RuCd2 (I4/mcm) by HSE06 -> formation energy 0.2 eV per atom